1. amorphous InGaZnO4 generated with a cooling rate of 270 K/ps, 17 O atoms (those within 4 Å of the defect) at an O vacancy holding two H (charge 0; as two H on metals; the missing O was bonded to 1 In, 1 Ga and 2 Zn; nearest metals Ga at 1.9 Å, Zn at 2.1 Å, Zn at 3.1 Å, In at 3.3 Å and In at 3.4 Å): r²SCAN (remark: not checked against measurements; a learned potential made the glass; includes a lasting rearrangement of the glass) initial-state ⟨E_B(defect) − E_B(no defect)⟩ for the O 1s level of the same atoms -0.05 eV
2. amorphous In-Ga-Zn oxide (In:Ga:Zn = 2:1:2), 91 O atoms, defect-free, quenched sample 1: r²SCAN (remark: not checked against measurements; a learned potential made the glass) average initial-state chemical shift in O 1s binding energy for the 4 sites that are 3-fold coordinated by indium, referenced to the mean over all oxygen sites -0.10 eV, mean initial-state 1s binding energy of the 8 O atoms bound to 3 In and 1 Zn minus that of all O atoms -0.04 eV, average O 1s binding energy of the 11 atoms bound to 1 In, 1 Ga and 1 Zn relative to that of all O atoms (initial-state approximation) -0.05 eV, average O 1s binding energy of the 6 atoms bound to 1 In, 1 Ga and 2 Zn relative to that of all O atoms (initial-state approximation) 0.02 eV, mean initial-state 1s binding energy of the 6 O atoms bound to 1 In and 3 Zn minus that of all O atoms 0.03 eV
3. amorphous In-Ga-Zn-O (In:Ga:Zn = 4:1:1), 102 O atoms, melt-quench model no. 4, without defects: r²SCAN (remark: not checked against measurements; a learned potential made the glass) mean initial-state 1s binding energy of the 11 O atoms bound to 2 In and 1 Ga minus that of all O atoms -0.10 eV, mean initial-state 1s binding energy of the 3 O atoms bound to 2 In and 2 Ga minus that of all O atoms 0.22 eV, average O 1s binding energy of the 15 atoms bound to 2 In, 1 Ga and 1 Zn relative to that of all O atoms (initial-state approximation) 0.07 eV, mean initial-state 1s binding energy of the 4 O atoms bound to 2 In and 2 Zn minus that of all O atoms -0.02 eV, average initial-state chemical shift in O 1s binding energy for the 9 sites that are 3-fold coordinated by indium, referenced to the mean over all oxygen sites -0.45 eV, mean initial-state 1s binding energy of the 15 O atoms bound to 3 In and 1 Ga minus that of all O atoms 0.15 eV
4. amorphous In-Ga-Zn-O (In:Ga:Zn = 2:3:1), 12 O atoms (those within 4 Å of the defect) at an O vacancy (charge 0; the missing O was bonded to 1 In and 2 Ga; nearest metals Ga at 1.5 Å, Ga at 1.5 Å, In at 2.3 Å, Ga at 2.7 Å and Ga at 3.5 Å): r²SCAN (remark: not checked against measurements; a learned potential made the glass) initial-state ⟨E_B(defect) − E_B(no defect)⟩ for the O 1s level of the same atoms -0.08 eV
5. amorphous gallium zinc oxide with an atomic Ga:Zn ratio of 1:2, 84 O atoms, melt-quench model no. 1, without defects: r²SCAN (remark: not checked against measurements; a learned potential made the glass) average initial-state chemical shift in O 1s binding energy for the 12 sites that are 4-fold coordinated by zinc, referenced to the mean over all oxygen sites -0.06 eV
6. sandwich of non-crystalline ZrO2 between TiN(001) slabs (oxygen content raised by 5.2 atoms per nm²), model's 2 O atoms bonded to two Zr in the amorphous ZrO2 in a stack: PBEsol on r²SCAN geometries (remark: atoms' shifts narrowly missed their lab check; one small model of the interface; the shift's zero is unsure by a few tenths of an eV) mean O 1s initial-state CLS with respect to the average line position 3–5.5 Å from the metal in a-ZrO2 -0.36 eV, minimum initial-state O 1s core-level shift relative to the mean line in amorphous ZrO2 3 to 5.5 Å from the metal -0.57 eV, O 1s ΔBE (initial state, max) vs. the a-ZrO2 average at 3–5.5 Å from the metal -0.15 eV